Computed values

gas-phase ligand exchange Cu(acac)2 + AlH(CH3)2 → CuH(acac) + Al(acac)(CH3)2, acac: acetylacetonate | ωB97M-V//ωB97X-D3(BJ) | ratio of the Eckart tunneling-corrected to the uncorrected rate constant for the highest TS at 100 °C: 1 | ratio of the Eckart tunneling-corrected to the uncorrected rate constant for the highest TS at 200 °C: 1 | ratio of the Eckart tunneling-corrected to the uncorrected rate constant for the highest TS at 300 °C: 1 | ratio of the Eckart tunneling-corrected to the uncorrected rate constant for the highest TS at 400 °C: 1
Pb (space group Fm$\bar{3}$m, no. 225), shear displacement of 1/2[1$\bar{1}$0] across the (111) slip plane | RPBE on r²SCAN geometries (remark: not checked against measurements) | unstable stacking energy, atoms relaxed only perpendicular to the fault plane: 122 mJ/m²
fluorinated α-Al2O3(0001), with 15.3 F per nm², reaction Al* + 3 F* + 2 Zn(C2H5)2(g) → Al vacancy + AlF(C2H5)2(g) + 2 ZnF(C2H5)(g) at a top Al atom (originally bonded to 3 O and 3 F), 1.37 nm² cell | ωB97M-V//r²SCAN+rVV10 (remark: r2SCAN+rVV10 missed its lab check on which materials etch) | overall energy of reaction per atom etched: 6.02 eV
bare Si(100) in the p(2×2) buckled-dimer reconstruction, SiH3Cl adsorbed, 1.18 nm² cell | HSE06-D3(BJ)//r²SCAN+rVV10 (remark: not checked against measurements) | adsorption energy for molecular (undissociated) adsorption, negative if favourable: -0.62 eV
gas-phase reaction ZrCp(OtBu)3 → ZrCp(OtBu)2 + OtBu | ωB97M-V//PBE0-D3(BJ) (remark: not checked against measurements) | DH_298 (bond dissociation enthalpy): 454.7 kJ/mol | reaction Gibbs free energy at 298 K and 1 bar: 396 kJ/mol | reaction Gibbs free energy at 500 K and 1 bar: 354 kJ/mol | reaction Gibbs free energy at 700 K and 1 bar: 311 kJ/mol
gaseous CoO, name: cobalt monoxide | ωB97M-V//ωB97X-D3(BJ) (remark: not checked against measurements; a ground state's spin is unsure) | adiabatic EA: 1.51 eV
YIrGe (space group Pnma, no. 62), r2SCAN structure, axes b < a < c | hybrid DFT (HSE06) | Sharvin conductance per unit area through the (111) plane: 0.210 ×10¹⁵ S/m²
N–Pb pair (neutral atoms, isolated), lowest electronic state found, relative to the separate atoms | scalar-relativistic Hartree-Fock (remark: not checked against measurements; lacks spin-orbit coupling, which matters here) | interatomic potential energy U(r) at r = 0.8 Å: 187.2 eV | interatomic potential energy U(r) at r = 0.9 Å: 117.9 eV | interatomic potential energy U(r) at r = 1 Å: 75.43 eV | interatomic potential energy U(r) at r = 1.1 Å: 48.30 eV | interatomic potential energy U(r) at r = 1.2 Å: 30.69 eV | interatomic potential energy U(r) at r = 1.3 Å: 19.25 eV
amorphous phase of Ta$_{2}$O$_{5}$, reaction Ta-O + H2O → Ta-OH + H-O of one molecule with one Ta-O bond, at one 1.92 Å bond picked for a low product, with the attacked Ta bonded to 6 O, and the leaving O to 2 Ta at an angle of 143° to the bond, with the molecule beside it, before it reacts | r²SCAN+rVV10 (remark: a learned potential made the glass; other bonds change too) | Bader atomic charge Q of the attacked tantalum centre: 2.98 e | QTAIM charge of the leaving O atom: -1.19 e | Bader effective charge of the O atom originating from the molecule: -1.31 e | net Bader charge on the transferring H: 0.67 e
O vacancy with added F near the interface of SiO2 on Si0.75Ge0.25(001) strained to Si, 1.8 Å into the amorphous SiO2 from interface 1 | DFT (r2SCAN) (remark: one site in one model; not checked against measurements) | passivation reaction energy E$_{r}$ (products minus reactants) using F$_{2}$ molecules as the reference, with the Fermi level halfway between the Si$_{0.75}$Ge$_{0.25}$ band edges: -3.70 eV | passivation reaction energy (negative if exothermic) from HF, releasing 1/2 H2 (Fermi level at mid-gap of Si0.75Ge0.25): -0.88 eV
pristine Mo(110), surface Mo atom (bonded to 10 Mo, and to W and Cl of the adsorbate; level with the adsorbate-free surface's top heavy atom; one of 2 alike) beside the adsorbed product of the step WCl5 → WCl4* + Cl*, coverage 0.89 per nm² | r²SCAN on r²SCAN+rVV10 geometries (remark: the product may have lower forms) | ground-state Bader charge of Mo: 0.18 e | Bader charge on core-ionised Mo, counting the hole's positive charge: -0.30 e
gas-phase reaction GeBr4 + H2O → GeBr3(OH) + HBr | CCSD(T)//PBE0-D3(BJ) (remark: not checked against measurements) | reaction enthalpy ΔH$_{r}$ at T = 298 K: 35.2 kJ/mol
Ru2Al3 (space group I4/mmm), randomly placed Ru vacancies, 3.0 per 100 lattice sites, or 8% of the Ru sites | LDA on PBEsol geometries | density of states at the Fermi level: 0.31 states/(eV atom)
HfO$_{2}$/SiO$_{2}$ on Si$_{0.75}$Ge$_{0.25}$(001) pseudomorphically strained to Si, mean line of the regular Si atoms inside the amorphous SiO2 on the channel's lower face in a stack | PBEsol on HSE06 geometries (remark: one small model of the interface; the alloy is an ordered stand-in; the frozen core made Si's shifts 12% too large in test molecules) | σ(ΔE$_{B}$) over atoms for Si 2p (initial state): 0.53 eV
amorphous Si$_{3}$N$_{4}$ surface with 4.3 NH$_{2}$ nm⁻² and 4.3 NH nm⁻², reaction Mo(CO)6 → Mo(CO)5* + CO at a full inhibitor layer of trichloro(propyl)silane (bound by Si(nPr)Cl3 + H* → SiC3H7Cl2* + HCl; 2.6 per nm²), 1.16 nm² cell | rev-vdW-DF2//r²SCAN+rVV10 (remark: not checked against measurements; its edge-sharing tetrahedra may be unusually reactive; one patch of a glass that a learned potential made; the slab has a lower form) | TS energy relative to separated reactants: 2.00 eV | activation barrier relative to the adsorbed state: 2.53 eV | ΔE$_{TS}$, inhibited minus uninhibited surface, each at its best site: 1.34 eV | final-state energy with products adsorbed, relative to reactants at infinite separation: 1.25 eV | reaction energy including product desorption, relative to the separated reactants: 1.27 eV
non-crystalline InGaZnO$_{4}$ formed by cooling at 270 kelvin per picosecond, O atom (bonded to 1 In and 3 Zn at 1.89 to 2.14 Å), defect-free, quenched sample 4 | r²SCAN with semicore states (remark: such values missed their lab check; a learned potential made the glass; the sign means little, as η is near 1) | ¹⁷O C_Q: -1.37 MHz
InN, B-on-N substitution (BN), with chemical potentials relative to the elements of -2.55 eV for B and -0.2 eV for N | r²SCAN with HSE06 band edges + a hydrogenic model with r²SCAN's band mass (remark: an unsure finite-size correction; not checked against measurements) | formation energy E$_{f}$ of the defect with charge +1 for a Fermi level at the top of the valence band: 3.53 eV | formation energy E$_{f}$ of the defect with charge 0 for a Fermi level at the top of the valence band: 4.21 eV
Mg$_{3}$Cd (space group P6$_{3}$/mmc, no. 194), r2SCAN structure | LAK + Boltzmann transport with a constant relaxation time (remark: the same calculation in r2SCAN missed its lab check on Hall coefficients for a constant mean free path) | normal Hall coefficient at 295 K (low field along a, negative for n-type conduction): 2.35 ×10⁻¹⁰ m³/C | initial slope dρ_H/dB of the ordinary Hall resistivity at 295 K for B ∥ c (negative if electron-like): 1.21 ×10⁻¹⁰ m³/C | ordinary ⟨R$_{H}$⟩ (295 K, B → 0, orientation average): 1.97 ×10⁻¹⁰ m³/C
bulk crystalline MgO (space group Fm-3m), etch reaction MgO(s) + 2 CH3OH(g) → Mg(OCH3)2(g) + H2O(g) | r²SCAN+rVV10 | overall energy of reaction per atom etched: 3.28 eV
methylated silica glass (SiCOH) with three Si atoms per methyl group (simulation cell Si$_{30}$C$_{10}$O$_{55}$H$_{30}$), reaction Si-O + H2 → Si-H + H-O of one molecule with one Si-O bond, at one 1.62 Å bond picked for a low transition state, with the attacked Si bonded to 4 O, and the leaving O to 2 Si at an angle of 122° to the bond, with the molecule beside it, before it reacts | r²SCAN+rVV10 (remark: the glass is a bond-switching model) | Si(attacked)–O(leaving) distance: 1.62 angstrom | Si···H separation of the attacked centre and the guest molecule's attacking atom: 4.21 angstrom | H–H separation between the attacking and transferring atoms of the molecule: 0.74 angstrom | distance of the transferred hydrogen atom from the leaving oxygen atom: 3.29 angstrom
Ru (space group P6$_{3}$/mmc, no. 194), substrate-free layer, 0.68 nm thick, parallel to the (11$\bar{2}$0) plane, 5 atomic layers | DFT (r2SCAN) (remark: not checked against measurements; magnetic here, unlike the bulk, perhaps spuriously) | energy ΔE above the bulk crystalline phase (T = 0 K): 0.880 eV atom⁻¹ | surface excess energy based on nominal area at 0 K: 3.52 J m⁻²
titanium interstitial embedded in the layer of an unsupported 1T-PtSe$_{2}$ monolayer | hybrid DFT (HSE06) (remark: a hybrid suits the metal reservoir poorly; not checked against measurements) | E$_{f}$ (q = 0) vs. hcp Ti: -0.89 eV
gas-phase dissociative ionization e⁻ + Fe(C4H6)(CO)3 → Fe(CO)3 + 1,3-C4H6⁺ + 2 e⁻, ligand: butadiene | r²SCAN-D4//ωB97X-D3(BJ) (remark: not checked against measurements; the double hybrid and the other functionals disagree) | thermochemical threshold E$_{th}$(0 K): 11.28 eV
H$_{2}$O$_{2}$ on the bare copper (111) surface, coverage 1.14 per nm², intact | vdW-DF2 (remark: at best metastable, as a reacted form is lower in r2SCAN+rVV10) | shortest bond from adsorbate O to surface Cu: 2.37 angstrom
AlN, C–Ge defect pair (CN–GeAl), charge +1, Cs symmetry, atom: the defect's C, with 1 Ge and 3 Al as neighbours | RPBE at r²SCAN's lattice | largest wavenumber from the one-atom partial Hessian (rest of the lattice frozen): 751 cm-1
the reaction COOH* → CO* + OH* on Al-terminated Al3Ti(110) | rev-vdW-DF2 (remark: this method missed its lab check) | E$_{TS}$ − E$_{IS}$, with the adsorbed reactant as initial state: 0.30 eV
Ir atom dissolved interstitially in amorphous Si$_{3}$N$_{4}$, Fermi level at mid-gap | DFT (r2SCAN) (remark: not checked against measurements; a learned potential made the glass; no lower charge was tried; the guest binds to a flaw of the glass in some cells) | energetically favoured charge state: -1 e
a single Ni adatom on monolayer MoS2 | r²SCAN+rVV10 (remark: this method missed its lab check on barriers) | lowest hopping diffusion barrier: 0.907 eV
rutile SnO2 (space group P42/mnm), Si on Sn's site, charge +1, spin 1/2, about C2v symmetry, nucleus: Sn with 6 O at 2.05 to 2.12 Å, 3.64 Å from the atom with the most spin, mean of 2 alike | DD-PBE0 on HSE06 geometries (remark: the isotropic part lacks core polarization) | isotropic component of the tin-119 hyperfine tensor: 15.8 MHz | ¹¹⁹Sn dipolar hyperfine coupling T (A∥ = a$_{iso}$ + 2T): -0.51 MHz
reaction Pt(CH$_{3}$)(CO)$_{2}$* → Pt(CO)$_{2}$* + CH$_{3}$* on Si-terminated PtSi(011) (axes b < a < c) | harmonic transition-state theory on optB88-vdW//rev-vdW-DF2 (remark: the same calculation in rev-vdW-DF2 missed its lab check on barriers) | log10(k$_{f}$/s⁻¹) at 200 °C: 11.3 | log10(k$_{f}$/s⁻¹) at 300 °C: 11.6 | log10(k$_{f}$/s⁻¹) at 400 °C: 11.8 | log10 of the reverse rate constant in s⁻¹ at 300 °C, per site at unit coverages: -2.7
amorphous TiO$_{2}$ with 4.1 OH/nm², reaction [C5H5N]H* + Hf(NMe2)4 → [C5H5N]Hf(NMe2)3* + HNMe2 (Hf(NMe2)4 = tetrakis(dimethylamido)hafnium) at a full inhibitor layer of pyridine (bound by pyridine + H* → C5H6N*; 1.4 per nm²), 1.46 nm² cell | optB88-vdW//r²SCAN+rVV10 (remark: not checked against measurements; one patch of a glass that a learned potential made; the reference layer relaxed to a lower form) | final-state energy with products adsorbed, relative to reactants at infinite separation: -1.93 eV | reaction energy including product desorption, relative to the separated reactants: -1.46 eV
RuI$_{2}$(CO)$_{2}$ → RuI$_{2}$(CO) + CO (gas phase) | PBE0-D3(BJ)//ωB97X-D3(BJ) (remark: not checked against measurements) | BDE(0 K): 1.88 eV